Computed values

slab model of the orthorhombic Pca21 HfO2 (001) surface (free-standing, 6 cation layers), polar c axis, 4 H2O adsorbed on each surface per 26 Å² cell, surfaces labeled by the as-cut polarization; LDA on r2SCAN+rVV10 geometries (remark: not checked against measurements; the film left that phase as it relaxed, and what it became depends on the search); surface excess energy per unit area relative to the parent crystal and gaseous H2O at 0 K, averaged over both sides: -1.810 J/m^2; E_rel w.r.t. monoclinic P21/c bulk and H2O(g) at 0 K: -444.6 meV per cation